Calculations on the decomposition of adsorbed Ta(NH2)F2 to adsorbed Ta(NH)F2 and adsorbed H on the nitrogen-terminated (10-11) face of ε-TaN with rev-vdW-DF2 yield a N-H distance in the transition state (breaking bond) of 1.36 Å, a magnitude of the transition state's imaginary frequency (rigid slab) of 1521 cm-1, a net Bader charge on the adsorbate in the transition state of 0.06 e and a zero-point correction to the forward barrier of -0.17 eV.
Calculations on CH2NH(a) → CH2N(a) + H(a) on the Ni(111) facet with rev-vdW-DF2 yield a N-H distance in the transition state (breaking bond) of 1.47 Å, a magnitude of the transition state's imaginary frequency (rigid slab) of 1032 cm-1, a net Bader charge on the adsorbate in the transition state of -0.45 e and a zero-point correction to the forward barrier of -0.13 eV.